Simulation summary

Within DFT-r2SCAN, ZrIr5AuAl3 (space group P4/mmm) (metal: Al) is found to have a reductive stability limit versus aluminum metal of 0.52 V, a first-step Al uptake capacity of 40 mAh/g, an upper limit of the electrochemical stability window vs. Al of 0.56 V and an Al capacity of the first oxidation step of 30 mAh/g.